Computed values

Crystal; Symmetry; Case; Method; Remark; Result
Cu3Sn2Bi; P-3m1; Pb substituting for Bi, 1 in 6; PBE; -; density of states within about 0.4 eV of the Fermi level 0.401 states/eV per atom
Bi3SbTe6; Pm; sheet, 2 layers; PBE+D3(BJ); -; "mean distance to the nearest neighbour 3.061 Å; height between the outermost atoms 17.68 Å; mean spacing of the layers 10.15 Å"
Si7C3Ge4; R3m; -; PBE+D3; doubtful: it includes the strain energy of another functional's geometry; formation energy 0.4 eV per atom
CoPt; -; (001) film, about 9 Å thick ({10-10} on the underlying hexagonal axes), with Si for the outermost Pt; PW91; -; "density of states within about 0.2 eV of the Fermi level 1.091 states/eV per atom; spin polarisation near the Fermi level -39.33 %; largest spin moment on one atom 1.192 μB"
KO3Br(11-20); No. 160; 15.1 Å thick layer; PBEsol; -; electron affinity 2.4 eV
Pb3ZrTi2O9; No. 6; -; rSCAN; doubtful: it includes the strain energy of another functional's geometry; formation energy -2.6 eV per atom
SrGe2; No. 164; -; WC; -; computed band gap 0.0 eV
InGaZnO4(11-20); No. 160; 8.3 Å thick layer; PBEsol+D3(BJ); -; ionization energy 6.1 eV
ScVB2; P21/m; (010) surface, 6.1 Å film; r²SCAN+rVV10; -; density of states within about 0.2 eV of the Fermi level 0.635 states/eV per atom
In3Te4; R-3m; sheet, 1 layer; PBE+D3; -; computed band gap 0.0 eV
GeSi5; P-1; As substituting for Ge, 1 in 4; PBE; doubtful; substitution energy 0.3 eV
β-MgCl2; P-3m1; Au substituting for Mg, 1 in 9; PBE+D3(BJ); -; "net spin moment of the cell 1 μB; largest spin moment on one atom 0.436 μB"
R8 Si; R-3; (10-11) surface, 10.5 Å film, hydrogen-capped; PET-OMat-S (machine-learned potential); -; surface energy relative to the bulk and H2 molecules 0.045 J/m²
SnGeSb2Te5(010); No. 8; 6.1 Å thick layer; SevenNet-l3i5 (machine-learned potential); -; surface energy 0.1 J/m²
Sr2Sb2BiP; No. 74; -; MACE-MPA-0 (machine-learned potential); doubtful: the cell and its end members may not have kept one structure; energy of mixing from SrSbP and SrSbBi in the P4/nmm structure 32.01 meV/atom
Zr3Si3N8; No. 6; -; PBEsol; -; "density 4.130 g/cm³; mean distance to the nearest neighbour 1.823 Å; lattice constant a 8.118 Å; lattice constant b 3.151 Å; lattice constant c 8.250 Å; β of the conventional cell 116.5 °"